DFT results

compound	space group	method	remark	E_form [eV per atom]
VNi2Te6	C2/m	vdW-DF2	doubtful: it includes the strain energy of another functional's geometry	-0.02